DFT results

r²SCAN predicts that the (001) face of ordered In0.125Ga0.875N (Cm) (Ga2N2 termination above N, from the bulk band edges) has an electron affinity χ of 3.80 eV.
r2SCAN+rVV10 with HSE06 band edges predicts that a missing magnesium atom (V_Mg) in ordered MgTe0.5Se0.5 (I-42d) has an emission linewidth at 300 K for electron capture by the -1 charge state of 0.37 eV.
r2SCAN+rVV10 with HSE06 band edges predicts that lanthanum-site calcium (Ca_La) in NaCl-type LaP has a (0/-1) defect level above the top of the valence band of 0.00 eV and a (0/-1) defect level below the bottom of the conduction band of 0.12 eV.
r²SCAN gives the (102) face of NdZnAsO (P4/nmm) (ZnO termination above As, from the bulk band edges) (remark: 4f levels left out) a VBM depth below vacuum of 4.07 eV.
r²SCAN gives a neutral missing nickel atom (V_Ni) in Sc2Ni2Si3 (Cmcm) (Ni-rich) an unrelaxed formation energy E_f of 2.19 eV and a Δμ_tot of 0.0 μ_B.
r2SCAN with HSE06 band edges gives oxygen-site chlorine (Cl_O) in Ti2O(PO4)2 (P-1) (site 2i at 0.13 0.78 0.98) (remark: further charges may be stable) a zero-phonon line for hole capture in charge state 0 of 3.54 eV, a reorganization energy for hole capture by the q = 0 defect of 0.93 eV, an average phonon energy ⟨ħω⟩ for hole trapping at a defect of charge 0 of 109 meV, a lower bound on the electron–phonon coupling strength (Huang–Rhys S) for hole capture at defect charge 0 of 8.6, a crossing-point barrier for nonradiative multiphonon hole capture by the center in charge state 0 of 1.83 eV and a free-to-bound emission peak (radiative hole capture, initial q = 0) of 2.61 eV.
r2SCAN on a learned potential's paths predicts that Al migration by the vacancy mechanism in AlTaO4 (Pbcn) (charge: 3, path: the easiest) has an activation energy for migration of 1.79 eV.
r²SCAN gives a single Ir ↔ Te site swap in Sc6IrTe2 (P-62m) (charge: 0) a formation energy of a close antisite pair of 1.14 eV.
r²SCAN gives the (111) surface of MgPdAgGa (F-43m) (ending in Ag over Ga) an E_vac − E_F of 3.99 eV.
r²SCAN gives the (110) face of ZnTa2N4 (Fd-3m) (half a plane of Ta termination above N, from the bulk band edges) an electron affinity χ of 3.54 eV.
HSE gives a configurationally random alloy of ZnxMg1−xGeO3 (x = 0.125) (R-3) a calculated SOC-corrected band gap of 5.62 eV.
r²SCAN predicts that the (102) face of Cu2CdSiSe4 (I-42m) (Se termination above Cu2CdSiSe2) has a directionally averaged tensile surface stress of 0.5 N/m.
r²SCAN predicts that the (010) surface of Ca2P2S6 (P21/c) (ending in half a plane of S over half a plane of S and CaP) has a calculated E_g,surf of 3.30 eV.
r²SCAN predicts that the (010) face of Cu2ZnSnSe2S2 (Fmm2) (ZnSnS2 termination above Se, from the bulk band edges) has an electron affinity χ of 5.07 eV.
r²SCAN predicts that the (10-11) face of FeTi2(PO4)3 (R-3c) (Ti termination above O) has an E_vac − E_F of 4.11 eV.
HSE gives the (1-10) face of Tm2(C2O4)3·6H2O (P-1) (3 H termination above OH2 (out of O3H2), H, 2 O, 2 O (out of O3H2) and C, from the bulk band edges) (remark: 4f levels left out) a VBM depth below vacuum of 7.11 eV.
r²SCAN gives oxygen-site fluorine complexed with an oxygen interstitial (F_O–O_i) in β-Ga2O3 (remark: the host may rearrange around F_O–O_i(+2)) an association energy for (F_O-O_i)•• formed from F_O• + O_i• (positive = bound) of -0.19 eV.
r²SCAN predicts that the (001) face of MnFe3B4 (Pmm2) (Fe termination above B, B, Fe and Mn) has an E_vac − E_F of 4.53 eV.
r²SCAN predicts that arsenic diffusing interstitially in Cu2O (cuprite, q=-1) (remark: The lowest form's or the saddle's largest moves, in the smaller cell and then in HSE06, add up to over 0.8 Å, so HSE06's value is less sure; this method missed its lab check) has a three-dimensional diffusion barrier of 0.75 eV.
r2SCAN with HSE06 band edges gives tin-site antimony (Sb_Sn) in La3Ga5SnO14 (P321) (in the growth that favours it most) (remark: By its imaginary polar vibration the perfect crystal would distort at 0 K, and these numbers are for the undistorted form) a formation energy in the +1 charge state with the Fermi level at the valence band maximum of -3.71 eV and a formation energy in the -1 charge state with the Fermi level at the valence band maximum of 4.89 eV.
PBE0 predicts that silicon-site arsenic complexed with oxygen-site carbon (As_Si–C_O) in low quartz (SiO2) (remark: As_Si–C_O(+1) can rearrange into a lower defect; As_Si–C_O can rearrange into a lower defect) has an association energy for (As_Si-C_O)• formed from As_Si• + C_O× (positive = bound) of 1.89 eV.
r²SCAN gives the (100) surface of InGa7As8 (F-43m) (ending in half a plane of Ga over 4 As, from the bulk band edges) an electron affinity χ of 4.12 eV.
HSE gives the (105) face of AuInSe2 (I-42m) (Se termination above Au and In, from the bulk band edges) a VBM depth below vacuum of 6.24 eV.
r2SCAN+rVV10 gives the (001) face of InSb2S4F (C2/m) (SbS termination above S, from the bulk band edges) a VBM depth below vacuum of 5.35 eV.